DFT-PBEsol predicts that PdSn3 (space group Cmce, orthorhombic) has a calculated density of 8.57 g/cm^3, an energy above the convex hull of competing phases of 0 meV/atom and an electronic density of states at the Fermi level N(E_F) of 0.41 per eV per atom. DFT-r2SCAN gives GdPd2O4 (space group I41/a) a calculated density of 8.53 g/cm^3, an energy above the convex hull of competing phases of -20 meV/atom, a cohesive energy E_c of 5.13 eV atom⁻¹ and an electronic density of states at the Fermi level N(E_F) of 0.46 per eV per atom.